{"formula": "reactant complex of the gas-phase protolysis MoO2Cl2 + HN(CH3)2 → MoO2(N(CH3)2)Cl + HCl", "case": "singlet spin state", "xc": "ωB97M-V//ωB97X-D3(BJ)", "remark": "not checked against measurements", "ΔH(298 K) relative to separated reactants [kJ mol⁻¹]": -92.8}
{"formula": "complex formed between HfF₄ and CH₃ prior to the gas-phase abstraction yielding HfF₃ and CH₃F", "case": "multiplicity: doublet", "xc": "PBE0-D3(BJ)//ωB97X-D3(BJ)", "remark": "not checked against measurements; strong spin-orbit coupling is left out", "ΔH(298 K) relative to separated reactants [kJ mol⁻¹]": -19.9}
{"formula": "reactant complex for the gas-phase reaction of SiCl₃(CH₂CH₂CH₃) with Si(OH)(OSiH₃)₃ to give Si(OSiH₃)₃(OSiCl₂(CH₂CH₂CH₃)) and HCl", "case": "singlet; second reactant: a molecular model of a lone silanol; surface modeled: silica", "xc": "PBE0-D3(BJ)//ωB97X-D3(BJ)", "remark": "not checked against measurements", "ΔH(298 K) relative to separated reactants [kJ mol⁻¹]": -25.6}
{"formula": "reactant complex (RC) for HN(CH₃)₂ + Si(O)(OSiH₃)₃ → CH₃NHCH₂ + Si(OH)(OSiH₃)₃ in the gas phase", "case": "doublet; second reactant: a molecular model of a non-bridging oxygen, which is an Si-O radical; surface modeled: silica", "xc": "PW6B95-D3(BJ)//ωB97X-D3(BJ)", "remark": "not checked against measurements", "ΔH(298 K) relative to separated reactants [kJ mol⁻¹]": -79.8}
{"formula": "the reactant complex of the gas-phase protolysis WCl5 + N2H4 → W(NH2NH)Cl4 + HCl", "case": "doublet", "xc": "PW6B95-D3(BJ)//ωB97X-D3(BJ)", "remark": "not checked against measurements; strong spin-orbit coupling is left out", "ΔH(298 K) relative to separated reactants [kJ mol⁻¹]": -122.9}
{"formula": "reactant complex of the gas-phase oxidative addition Rh(acac) + SiH2Cl2 → Rh(SiH2Cl)(acac)Cl", "case": "triplet; acac: acetylacetonate", "xc": "PBE0-D3(BJ)//ωB97X-D3(BJ)", "remark": "not checked against measurements; a ground state's spin is unsure", "ΔH(298 K) relative to separated reactants [kJ mol⁻¹]": -129.6}
{"formula": "gas-phase complex formed between WCl₅ and B(OH)(OSiH₃)₂ before they react to yield W(OB(OSiH₃)₂)Cl₄ and HCl", "case": "doublet; second reactant: a molecular model of boron's hydroxyl; surface modeled: silica", "xc": "r²SCAN-D4//ωB97X-D3(BJ)", "remark": "not checked against measurements; strong spin-orbit coupling is left out", "ΔH(298 K) relative to separated reactants [kJ mol⁻¹]": -54.0}
{"formula": "product complex of the gas-phase reaction Mo(N(CH3)2)4 + SiH3OH → Mo(N(CH3)2)3(OSiH3) + HN(CH3)2", "case": "singlet; second reactant: a molecular model of a lone silanol, in its smallest model; surface modeled: silica", "xc": "ωB97M-V//ωB97X-D3(BJ)", "remark": "not checked against measurements", "ΔH(298 K) relative to separated reactants [kJ mol⁻¹]": -69.4}
{"formula": "intermediate formed when TiBr₄ undergoes gas-phase ligand exchange with AlH₃ to yield TiHBr₃ and AlH₂Br", "case": "singlet state, old and new bonds both present", "xc": "PBE0-D3(BJ)//ωB97X-D3(BJ)", "remark": "not checked against measurements", "ΔH(298 K) relative to separated reactants [kJ mol⁻¹]": -83.6}
{"formula": "the reactant complex of the gas-phase oxidative addition RhCl(CO)2 + SiH2Cl2 → RhH(SiHCl2)Cl(CO)2", "case": "singlet", "xc": "PW6B95-D3(BJ)//ωB97X-D3(BJ)", "remark": "not checked against measurements", "ΔH(298 K) relative to separated reactants [kJ mol⁻¹]": -73.3}
{"formula": "reactant complex (RC) for HfCl₄ + C₆H₅OH → Hf(OC₆H₅)Cl₃ + HCl in the gas phase", "case": "singlet; second reactant: a molecular model of a phenolic hydroxyl; surface modeled: an oxidised carbon mask, or a resist", "xc": "ωB97M-V//ωB97X-D3(BJ)", "remark": "not checked against measurements", "ΔH(298 K) relative to separated reactants [kJ mol⁻¹]": -63.7}
{"formula": "reactant complex for the gas-phase reaction of Si(CH₃)₃(OCH₃) with Si(OOH)(OSiH₃)₃ to give Si(CH₃)₃(OOSi(OSiH₃)₃) and CH₃OH", "case": "singlet; second reactant: a molecular model of a hydroperoxide; surface modeled: silica", "xc": "PW6B95-D3(BJ)//ωB97X-D3(BJ)", "remark": "not checked against measurements", "ΔH(298 K) relative to separated reactants [kJ mol⁻¹]": -47.3}
{"formula": "reactant complex of the gas-phase oxidative addition Rh(hfac)(CO) + NH3 → RhH(hfac)(NH2)(CO)", "case": "singlet; hfac: hexafluoroacetylacetonate", "xc": "PW6B95-D3(BJ)//ωB97X-D3(BJ)", "remark": "not checked against measurements", "ΔH(298 K) relative to separated reactants [kJ mol⁻¹]": -170.9}
{"formula": "post-reactive complex for MoOF₄ + Si(OSiH₃)₃ → MoOF₃ + SiF(OSiH₃)₃ (gas phase)", "case": "doublet; second reactant: a molecular model of an E′ centre, which is a threefold Si with an unpaired electron; surface modeled: silica", "xc": "ωB97M-V//ωB97X-D3(BJ)", "remark": "not checked against measurements", "ΔH(298 K) relative to separated reactants [kJ mol⁻¹]": -375.0}
{"formula": "product complex of the gas-phase silylation Cu(Me-amd) + Si2H6 → Cu(SiH3) + SiH3N(C(CH3)(NCH3))(CH3)", "case": "singlet; Me-amd: N,N'-dimethylacetamidinate", "xc": "r²SCAN-D4//ωB97X-D3(BJ)", "remark": "not checked against measurements", "ΔH(298 K) relative to separated reactants [kJ mol⁻¹]": -206.8}
{"formula": "reactant complex (RC) for the ligand-exchange reaction WOF₄ + AlH₃ → WH(O)F₃ + AlH₂F in the gas phase", "case": "singlet spin state", "xc": "PBE0-D3(BJ)//ωB97X-D3(BJ)", "remark": "not checked against measurements", "ΔH(298 K) relative to separated reactants [kJ mol⁻¹]": -91.9}
{"formula": "reactant complex of the gas-phase abstraction CuI + SiH3 → Cu + SiH3I", "case": "multiplicity: doublet", "xc": "PW6B95-D3(BJ)//ωB97X-D3(BJ)", "remark": "not checked against measurements", "ΔH(298 K) relative to separated reactants [kJ mol⁻¹]": -116.1}
{"formula": "intermediate of the gas-phase ligand exchange Ir(acac)(CO)2 + SiH2Cl2 → IrH(CO)2 + SiHCl2OC(CH3)(CHC(CH3)(O))", "case": "singlet, whose only reacting bonds are the old Ir-O and the new Ir-H, off the path; acac: acetylacetonate", "xc": "ωB97M-V//ωB97X-D3(BJ)", "remark": "not checked against measurements", "ΔH(298 K) relative to separated reactants [kJ mol⁻¹]": -58.6}
{"formula": "post-reactive complex for WOF₄ + Si₂H₆ → WO(SiH₃)F₃ + SiH₃F (silylation, gas phase)", "case": "singlet spin state", "xc": "ωB97M-V//ωB97X-D3(BJ)", "remark": "not checked against measurements", "ΔH(298 K) relative to separated reactants [kJ mol⁻¹]": -32.8}
{"formula": "intermediate species in the formation of WH(BH₂O)Cl₄ from WOCl₄ and BH₃ by gas-phase addition", "case": "singlet state, old and new bonds both present", "xc": "PBE0-D3(BJ)//ωB97X-D3(BJ)", "remark": "not checked against measurements", "ΔH(298 K) relative to separated reactants [kJ mol⁻¹]": -63.6}
{"formula": "the product complex of the gas-phase ligand exchange MoOF4 + BH3 → MoH(O)F3 + BH2F", "case": "singlet", "xc": "r²SCAN-D4//ωB97X-D3(BJ)", "remark": "not checked against measurements", "ΔH(298 K) relative to separated reactants [kJ mol⁻¹]": -55.4}
{"formula": "intermediate formed when AlF₃ undergoes gas-phase ligand exchange with BCl₃ to yield AlClF₂ and BCl₂F", "case": "singlet state, old and new bonds both present", "xc": "PW6B95-D3(BJ)//ωB97X-D3(BJ)", "remark": "not checked against measurements", "ΔH(298 K) relative to separated reactants [kJ mol⁻¹]": -69.0}
{"formula": "product complex of the gas-phase reaction Zr(N(CH3)2)4 + HOSiH2OSiH2OH → Zr(OSiH2OSiH2OH)(N(CH3)2)3 + HN(CH3)2", "case": "singlet; second reactant: a molecular model of a pair of neighbouring silanols; surface modeled: silica", "xc": "PW6B95-D3(BJ)//ωB97X-D3(BJ)", "remark": "not checked against measurements", "ΔH(298 K) relative to separated reactants [kJ mol⁻¹]": -191.3}
{"formula": "reactant complex of the gas-phase abstraction Rh(cod)Cp + OH → Rh(cyclo[CH2CH2CHCHCH2CHCHCH])Cp + H2O", "case": "doublet; cod: 1,5-cyclooctadiene", "xc": "ωB97M-V//ωB97X-D3(BJ)", "remark": "not checked against measurements", "ΔH(298 K) relative to separated reactants [kJ mol⁻¹]": -66.6}